First-principles data

r2SCAN run on LaIrSiN [P4/nmm], (001) surface, ending in N over La finished: surface formation energy = 1.16 J m-2
r2SCAN run on Fe5B2P [I4/mcm, no. 140], (1 0 1) surface plane, top layer half a plane of P, then Fe finished: surface formation energy = 2.41 J m-2
r2SCAN run on cubic Laves phase TmAl2, (1 0 0) surface plane, top layer half a plane of Al, then Tm finished: surface formation energy = 1.57 J m-2
r2SCAN run on Nb4VS8 [P63/mmc, no. 194], (10-10) surface plane, top layer half a plane of Nb, then 2 S finished: surface formation energy = 1.19 J m-2
r2SCAN run on Cu4Si [I4/m, no. 87], (1 2 1) surface plane, top layer Cu4Si, then Cu4Si finished: surface formation energy = 1.33 J m-2
r2SCAN run on DyRh2Ge2 [I4/mmm, no. 139], (1 0 1) surface plane, top layer half a plane of Dy, then Rh finished: surface formation energy = 1.69 J m-2
r2SCAN run on YFe2Ge2 [I4/mmm, no. 139], (1 0 3) surface plane, top layer Fe, then Ge finished: surface formation energy = 1.24 J m-2
r2SCAN run on Hf3Al3C5 [P63/mmc, no. 194], (10-10) surface plane, top layer Al2C (out of Hf2Al2C3), then AlC2 (out of Hf2Al2C4), 2 Hf (out of Hf2Al2C3), Al2C3 (out of Hf2Al2C3), Hf2AlC2 (out of Hf2Al2C4), Hf2C2 (out of Hf2Al2C3) and Hf2Al2C3 finished: surface formation energy = 2.35 J m-2
r2SCAN run on Zr2Ta3Ir [P63/mmc, no. 194], (10-11) surface plane, top layer half a plane of Ir, then Ta finished: surface formation energy = 2.65 J m-2
r2SCAN run on Sr2GaNbO6 [I4/m], (100) surface, ending in 2 O over Sr2GaNbO2 finished: surface formation energy = 1.38 J m-2
r2SCAN run on Th3Si2 [P4/mbm, no. 127], (1 1 0) surface plane, top layer half a plane of Th, then Th finished: surface formation energy = 1.54 J m-2
r²SCAN+rVV10 run on TaTe4 [P4/mcc, no. 124], (1 0 0) surface plane, top layer Te, then Te and Ta finished: surface formation energy = 0.24 J m-2
r²SCAN+U run on CaTi2O4-type MgCr2O4, (1 3 1) surface plane, top layer half a plane of O, then half a plane of MgO, half a plane of Cr2O, half a plane of MgO, half a plane of O and O finished: surface formation energy = 1.68 J m-2
r2SCAN run on PtGeSe [Pca21, no. 29], (0 1 0) surface plane, top layer Se, then Pt finished: surface formation energy = 0.66 J m-2
r2SCAN run on D019 Fe3Sn [P63/mmc], (10-11) surface, ending in 2 Fe over Sn finished: surface formation energy = 1.63 J m-2
r²SCAN+rVV10 run on Ba3As14 [P21/c, no. 14], (0 1 1) surface plane, top layer As, then half a plane of As, Ba, As, As and 2 As finished: surface formation energy = 0.40 J m-2
r²SCAN+U run on Na2UO2(BO3) [Cmcm, no. 63], (1 1 0) surface plane, top layer O, then O finished: surface formation energy = 0.83 J m-2
r2SCAN run on ThReB4 [Cmmm, no. 65], (1 1 0) surface plane, top layer 2 B, then Th finished: surface formation energy = 2.37 J m-2
r2SCAN run on Bi3GaO6 [Cmc21, no. 36], (1 3 0) surface plane, top layer O, then Bi2O finished: surface formation energy = 0.41 J m-2
r2SCAN run on Mn3Pd7 [C2/m, no. 12], (1 0 0) surface plane, top layer Pd, then Mn finished: surface formation energy = 1.70 J m-2
r2SCAN run on Sr2Mg(BO3)2 [C2/m, no. 12], (1 1 -2) surface plane, top layer 2 O, then Sr finished: surface formation energy = 0.70 J m-2
r2SCAN run on Ag2PdF4 [I4/mmm], (301) surface, ending in 2 F (out of AgF2) over Ag (out of AgF2) and Pd finished: surface formation energy = 0.31 J m-2
r²SCAN+rVV10 run on MgZnSe2 [I-42d], (102) surface, ending in MgZnSe2 over MgZnSe2 finished: surface formation energy = 0.59 J m-2
r2SCAN run on La2Ni2In [Pbam, no. 55], (1 0 0) surface plane, top layer La, then Ni finished: surface formation energy = 1.08 J m-2
r2SCAN run on Ag2Au3Ga2 [C2/m, no. 12], (1 0 1) surface plane, top layer Ga, then AgAu finished: surface formation energy = 0.90 J m-2
r²SCAN+rVV10 run on AgCuPSe4 [I-4, no. 82], (1 0 0) surface plane, top layer Se, then Se and AgCuP finished: surface formation energy = 0.28 J m-2
r2SCAN run on CaFe2Si2 [I4/mmm, no. 139], (0 0 1) surface plane, top layer half a plane of Ca, then Si finished: surface formation energy = 1.45 J m-2
r2SCAN run on ordered In1.5Ga0.5O3 [R-3, no. 148], (21-34) surface plane, top layer InO, then InO2 finished: surface formation energy = 1.32 J m-2
r2SCAN run on ScMg2Rh [I4/mmm, no. 139], (1 0 1) surface plane, top layer half a plane of Mg, then Sc finished: surface formation energy = 1.33 J m-2
r2SCAN run on BaGe [Cmcm, no. 63], (1 1 0) surface plane, top layer Ba, then Ge finished: surface formation energy = 0.83 J m-2
r2SCAN run on Ti3CO2 [Fddd, no. 70], (0 0 1) surface plane, top layer half a plane of Ti2O2, then Ti2CO finished: surface formation energy = 2.05 J m-2
r2SCAN run on SrAu2 [Imma], (011) surface, ending in SrAu over Au finished: surface formation energy = 0.63 J m-2